DFT results

HSE06 hybrid DFT gives the Nb3SiN (110) surface (space group Cmcm) (9.4 Å thick) a density of states within about 0.2 eV of the Fermi level of 0.383 states/eV per atom.

rev-vdW-DF2 gives the Pd5Au7 (100) surface (space group C2/m) (12.8 Å thick) a density of states within about 0.2 eV of the Fermi level of 0.625 states/eV per atom.

r2SCAN meta-GGA gives a slab model of the (001) surface of IrPt (approximately 8 Å thick, with Rh on the outermost Ir sites) a density of states within about 0.2 eV of the Fermi level of 1.272 states/eV per atom.

rev-vdW-DF2 gives a two-dimensional structure of PdF4 (space group Cmce) (3-layer stack) a density of states within about 0.2 eV of the Fermi level of 0.554 states/eV per atom.

DFT-LDA predicts that the (010) surface of Ca3Ag2Ge4 (space group C2/m) (6.5 Å film) has a density of states within about 0.2 eV of the Fermi level of 0.487 states/eV per atom.

HSE06 hybrid DFT predicts that IrPdGe2 (space group Pmn21) has a density of states within about 0.2 eV of the Fermi level of 0.122 states/eV per atom.

r²SCAN+SOC predicts that the MgScPtAu (110) surface (space group F-43m) (4.6 Å thick) (remark: doubtful) has a density of states within about 0.2 eV of the Fermi level of 0.642 states/eV per atom.

vdW-DF2 predicts that the MnAuZn2 (100) surface (space group I-4m2) (8.0 Å thick) has a density of states within about 0.2 eV of the Fermi level of 0.533 states/eV per atom, a spin polarisation near the Fermi level of -40.64 % and a largest spin moment on one atom of 4.047 μB.

BEEF-vdW gives the MoRhPt (110) surface (space group I4mm) (7.7 Å thick) a density of states within about 0.2 eV of the Fermi level of 1.175 states/eV per atom.

r2SCAN meta-GGA gives the (010) surface of Sc6Zn5Si (space group Cmmm) (14.0 Å film) a density of states within about 0.2 eV of the Fermi level of 0.858 states/eV per atom.

mTASK predicts that a slab model of the (001) surface of WAl (roughly 12 Å in thickness, a {100} face of the cubic parent, outermost aluminum substituted with copper) has a density of states within about 0.2 eV of the Fermi level of 0.896 states/eV per atom.

r2SCAN meta-GGA gives the Ba3Mg2 (101) surface (space group P4/mmm) (12.6 Å thick) a density of states within about 0.2 eV of the Fermi level of 1.163 states/eV per atom.

r2SCAN meta-GGA gives HgAsP (space group P3m1) a density of states within about 0.2 eV of the Fermi level of 0.113 states/eV per atom.

r2SCAN meta-GGA gives the Y3IrNi2Al3 (10-10) surface (space group P-62m) (12.1 Å thick) a density of states within about 0.2 eV of the Fermi level of 0.795 states/eV per atom.

TM predicts that a two-dimensional structure of TiVSn2S8 (space group P2/m) (2-layer stack) has a density of states within about 0.2 eV of the Fermi level of 0.262 states/eV per atom, a spin polarisation near the Fermi level of 78.57 % and a largest spin moment on one atom of 0.943 μB.

HSEsol predicts that NbRu3 (space group P63/mmc) has a density of states within about 0.2 eV of the Fermi level of 0.901 states/eV per atom.